r2SCAN+rVV10 run on tetragonal Rb2SnI (I-42m) finished: enthalpy of formation = -0.99 eV per atom
r²SCAN run on orthorhombic Li4Mn2As3 (C222) finished: maximum local magnetic moment = 3.95 μB, magnetisation μ0M = 0.29 T, magnitude of the spin polarization at the Fermi level = 100 %, E(lowest non-FM order) − E(FM) = -115 meV per magnetic atom
r2SCAN+U run on tetragonal MnFeO4 (I-4) finished: maximum local magnetic moment = 3.71 μB, magnetisation μ0M = 0.34 T, E(lowest non-FM order) − E(FM) = -162 meV per magnetic atom
r2SCAN+rVV10 run on tetragonal LaBi2O4I (P4/mmm) finished: ρ = 8.05 g/cm^3, energy relative to competing phases = -74 meV/atom, cohesion energy = 4.88 eV per atom
PBE run on orthorhombic CsCrTiCl6 (Imma) finished: average volume per atom = 29.3 A^3/atom
r²SCAN run on monoclinic La5Cr3Tc3O18 (Cm) finished: ρ = 6.63 g/cm^3, energy relative to competing phases = 22 meV/atom, cohesion energy = 6.26 eV per atom
r2SCAN+U run on monoclinic LiMgVF7 (C2) (remark: the magnetic order is undecided) finished: maximum local magnetic moment = 0.76 μB, magnetisation μ0M = 0.11 T, E(lowest non-FM order) − E(FM) = 0.0 meV per magnetic atom
r²SCAN run on orthorhombic CeMoSi (Pmmn) finished: net magnetic moment μ = 0.47 μB per atom